Simulation summary

Task: estimate the PBEsol result for chemical (antisite) disorder in cobalt disilicide (Fm-3m) (long-range order parameter S = 0.89 (S = 1 fully ordered, S = 0 fully random), ferromagnetic starting moments).
Answer: density 5.04 g/cm³ and volume change from the perfect crystal with as many sites (uncertain by 0.5 points or more) 1.1 %